* ZrTaN (space group P4/nmm, no. 129): PBEsol + SOC phonon energy at 50% accumulation of the 77 K electrical resistivity 18 meV
* ZnIn2SeS3 (space group P2/m, no. 10), negative charge carriers (e⁻): HSE06 + SOC absolute Seebeck coefficient S(T = 300 K) at doping level N = 1e+18 cm⁻³ -279 μV K⁻¹, absolute Seebeck coefficient S(T = 300 K) at doping level N = 1e+19 cm⁻³ -110 μV K⁻¹, absolute Seebeck coefficient S(T = 300 K) at doping level N = 1e+20 cm⁻³ -48 μV K⁻¹